First-principles data

With r²SCAN+rVV10, we obtain for Mg3Lu in Pm-3m an elastic constant C44 of 46.11 GPa and a Poisson's ratio (Hill average) of 0.353.